When C2N4O4Te3 in C2/c, monoclinic (uniaxial strain ε = +2.4% along [010]) is calculated with HSE06+D3, the calculated minimum direct band gap is 1.465 eV, the energy relative to the unstrained structure is 0.645 meV atom⁻¹ and the longitudinal stress in uniaxial tension (+) or compression (−) is 0.682 GPa. We ran DFT (r2SCAN) on Mn5Ni in Amm2, orthorhombic (uniaxial strain ε = +1% along [010]) and found that its volume is 10.4 Å^3/atom. We ran DFT (r2SCAN) on Ga5La3Pt in P-62m, hexagonal and found that its volume is 22.6 Å^3/atom. When AgCsF6Pt in P312, trigonal is calculated with DFT-PBEsol, the bulk elastic modulus is 24 GPa. When HfMnSb2 in P-3m1, trigonal is calculated with hybrid DFT (HSE06), the D(E) averaged from about 0.2 eV below to about 0.2 eV above E_F is 0.252 states/eV per atom, the spin polarisation near the Fermi level is -24.01 %, the VRH shear modulus G is 39.03 GPa, the Hill Young's modulus E_H is 97.27 GPa, the elastic stiffness constant C11 is 102.2 GPa and the elastic stiffness constant C12 is 44.08 GPa. We ran DFT (r2SCAN) on LaCoGeN in P4/nmm and found that its formation energy from the elements is -0.92 eV per atom. We ran DFT-PBEsol on AlLa2LuO6 in Pm, monoclinic (uniaxial strain ε = -1% along [001]) and found that its calculated minimum direct band gap is 3.484 eV. When InLa2Pt4Sn3 in P-4m2, tetragonal is calculated with AM05 (remark: doubtful), the D(E) averaged from about 0.2 eV below to about 0.2 eV above E_F is 0.544 states/eV per atom. We ran SG4 on Hg4MgS7Zn2 in Imm2, orthorhombic and found that its volume is 23.1 Å^3/atom. When Al11Ti5 in P4mm, tetragonal is calculated with optB88-vdW, the D(E) averaged from about 0.4 eV below to about 0.4 eV above E_F is 0.473 states/eV per atom. When Rb3SeTe3V in R3m, rhombohedral is calculated with DFT (r2SCAN), the volume is 40.9 Å^3/atom. We ran MACE-MPA-0 (machine-learned potential) on ordered Fe3Sn0.5Si0.5 in P4/mmm, tetragonal (+3.6% axial strain along [110] at fixed cross-section) and found that its energy relative to the unstrained structure is 10.28 meV atom⁻¹ and its longitudinal stress in uniaxial tension (+) or compression (−) is 7.024 GPa. When Co3Pt5Ti in Imm2, orthorhombic is calculated with DFT (r2SCAN), the calculated band gap is 0.00 eV. When CoCr5 in Cmmm, orthorhombic is calculated with PET-OMat-S (machine-learned potential), the VRH shear modulus G is 100.2 GPa, the Hill Young's modulus E_H is 256.5 GPa, the Hill-averaged Poisson ratio is 0.279, the v_L (polycrystal) is 6.518 km s⁻¹, the transverse sound velocity v_t of the polycrystalline aggregate is 3.607 km s⁻¹ and the Debye temperature from elastic constants is 530.7 K. When AgGaSe3Zn in Cm, monoclinic (uniaxial strain ε = +1.5% along [010]) is calculated with MACE-MPA-0 (machine-learned potential), the energy relative to the unstrained structure is 0.841 meV atom⁻¹ and the longitudinal stress in uniaxial tension (+) or compression (−) is 0.707 GPa. We ran GLLB-SC on C12H14Cl4N4O2Pt in P-1, triclinic (pressure: 6 GPa) (remark: doubtful) and found that its harmonic mean of the directional hole effective masses is 4.602 m0.